Computed values

formula; symmetry; functional; remark; result; lab value
IrNi11; P4/nmm; DFT (r2SCAN); the magnetic order is undecided; "largest atomic moment 0.84 μB; magnetisation 0.74 T; size of the spin polarisation at Fermi level 70 %; lead of parallel spins over the best other order 0.0 meV per magnetic atom"; -
PtBiO4; R-3; r2SCAN+rVV10; the magnetic order is undecided; "largest atomic moment 0.25 μB; magnetisation 0.00 T; size of the spin polarisation at Fermi level 8 %; lead of parallel spins over the best other order -4 meV per magnetic atom"; -
Sr7LaGe2V6O24; R-3m; DFT (PBEsol); the magnetic order is undecided; "largest atomic moment 0.67 μB; magnetisation 0.00 T; size of the spin polarisation at Fermi level 0.00 %; lead of parallel spins over the best other order -3 meV per magnetic atom"; -
MoMnN; Pmn21; DFT (r2SCAN); -; "largest atomic moment 3.11 μB; magnetisation 0.00 T; size of the spin polarisation at Fermi level 0.00 %; lead of parallel spins over the best other order -29 meV per magnetic atom"; -
MgTi14O25; P1; r2SCAN+U; the magnetic order is undecided; "largest atomic moment 0.66 μB; magnetisation 0.00 T"; -
SrIr2O5; P4bm; DFT (r2SCAN); -; "largest atomic moment 0.62 μB; magnetisation 0.18 T; size of the spin polarisation at Fermi level 34 %; lead of parallel spins over the best other order -9 meV per magnetic atom"; -
V5Mg11O16; R-3m; r2SCAN+U; -; "largest atomic moment 2.20 μB; magnetisation 0.00 T; lead of parallel spins over the best other order -257 meV per magnetic atom"; -
W6Fe3Mn12NiNaO36; P1; r2SCAN+U; -; "largest atomic moment 4.19 μB; magnetisation 0.29 T; lead of parallel spins over the best other order -58 meV per magnetic atom"; -
Ti3FeN2; P63/mmc; DFT (PBEsol); the magnetic order is undecided; "largest atomic moment 1.04 μB; magnetisation 0.00 T; size of the spin polarisation at Fermi level 0.00 %; lead of parallel spins over the best other order -1 meV per magnetic atom"; -
ZrPd2CoO6; P-1; DFT (r2SCAN); -; "largest atomic moment 2.58 μB; magnetisation 0.00 T; lead of parallel spins over the best other order -8 meV per magnetic atom"; -
Ni9Ge; P4/mmm; DFT (PBEsol); the magnetic order is undecided; "largest atomic moment 0.68 μB; magnetisation 0.46 T; size of the spin polarisation at Fermi level 70 %; lead of parallel spins over the best other order 0.0 meV per magnetic atom"; -
TiNiGeO5; Cc; r2SCAN+U; -; "largest atomic moment 1.66 μB; magnetisation 0.00 T; lead of parallel spins over the best other order -0.6 meV per magnetic atom"; -
Zr3CoZn; P4/mmm; DFT (r2SCAN); the magnetic order is undecided; "largest atomic moment 1.51 μB; magnetisation 0.12 T; size of the spin polarisation at Fermi level 14 %; lead of parallel spins over the best other order 1 meV per magnetic atom"; -
MnVN; P4/nmm; DFT (r2SCAN); -; "largest atomic moment 2.62 μB; magnetisation 0.00 T; size of the spin polarisation at Fermi level 0.00 %"; -
K3Mn5Al2Ti2O18; P1; r2SCAN+rVV10; the magnetic order is undecided; "largest atomic moment 3.13 μB; magnetisation 0.00 T; lead of parallel spins over the best other order -26 meV per magnetic atom"; -
ThCoCl6; C2/c; r2SCAN+U; the magnetic order is undecided; "largest atomic moment 2.68 μB; magnetisation 0.17 T; lead of parallel spins over the best other order 0.0 meV per magnetic atom"; -
Ca8La2SmO9; Cmmm; r2SCAN0; 4f moments left out; "largest atomic moment 0.23 μB; magnetisation 0.07 T"; -
V3Ta2Al5O14N2; P1; hybrid DFT (HSE06); the magnetic order is undecided; "largest atomic moment 1.49 μB; magnetisation 0.09 T; lead of parallel spins over the best other order -2 meV per magnetic atom"; -
Ni2C; R-3m; DFT (r2SCAN); the magnetic order is undecided; "largest atomic moment 0.84 μB; magnetisation 0.56 T; size of the spin polarisation at Fermi level 68 %; lead of parallel spins over the best other order 0.0 meV per magnetic atom"; -
Y2Cr2S5; P21/c; r2SCAN+rVV10; the magnetic order is undecided; "largest atomic moment 3.40 μB; magnetisation 0.26 T; lead of parallel spins over the best other order -19 meV per magnetic atom"; -
La2CoN3; Immm; DFT (r2SCAN); -; "largest atomic moment 1.53 μB; magnetisation 0.28 T; size of the spin polarisation at Fermi level 68 %; lead of parallel spins over the best other order 9 meV per magnetic atom"; -
Al2Be3Rh4Co2; R-3m; DFT (r2SCAN); -; "largest atomic moment 1.94 μB; magnetisation 0.00 T; size of the spin polarisation at Fermi level 0.00 %; lead of parallel spins over the best other order -18 meV per magnetic atom"; -
MnIr2Si; I4/mmm; DFT (r2SCAN); -; "largest atomic moment 3.67 μB; magnetisation 0.00 T; size of the spin polarisation at Fermi level 0.00 %; lead of parallel spins over the best other order -15 meV per magnetic atom"; -
MnPt; P4/mmm; DFT (r2SCAN); -; "largest atomic moment 4.04 μB; magnetisation 0.00 T; size of the spin polarisation at Fermi level 0.00 %; lead of parallel spins over the best other order -185 meV per magnetic atom"; ordered moment = 4.3 μB (for Mn, neutron diffraction)
Cu2TiO3(SeO3); P-1; r2SCAN+rVV10; -; "largest atomic moment 0.65 μB; magnetisation 0.00 T; lead of parallel spins over the best other order -6 meV per magnetic atom"; -
AlGaMnTe3Se; P2; r2SCAN+rVV10; -; "largest atomic moment 4.35 μB; magnetisation 0.00 T; lead of parallel spins over the best other order -8 meV per magnetic atom"; -
FeHfZrS5; P4/nmm; r2SCAN+rVV10; -; "largest atomic moment 3.27 μB; magnetisation 0.02 T; size of the spin polarisation at Fermi level 11 %; lead of parallel spins over the best other order -259 meV per magnetic atom"; -
Mg9Tc(CN2)10; P-3m1; DFT (r2SCAN); the magnetic order is undecided; "largest atomic moment 0.78 μB; magnetisation 0.03 T; size of the spin polarisation at Fermi level 100 %; lead of parallel spins over the best other order 0.0 meV per magnetic atom"; -
La2HfO4; P3m1; DFT (r2SCAN); the magnetic order is undecided; "largest atomic moment 0.18 μB; magnetisation 0.02 T; size of the spin polarisation at Fermi level 28 %; lead of parallel spins over the best other order 3 meV per magnetic atom"; -
TlPr2MnTe5; C2/m; DFT (r2SCAN); 4f moments left out; "largest atomic moment 4.30 μB; magnetisation 0.00 T; lead of parallel spins over the best other order -36 meV per magnetic atom"; -
NiLu2O4; P-1; r2SCAN+U; the magnetic order is undecided; "largest atomic moment 1.68 μB; magnetisation 0.09 T; lead of parallel spins over the best other order -59 meV per magnetic atom"; -
Mn2CuO3; C2/m; r2SCAN+U; -; "largest atomic moment 3.77 μB; magnetisation 0.00 T; size of the spin polarisation at Fermi level 0.00 %; lead of parallel spins over the best other order -24 meV per magnetic atom"; -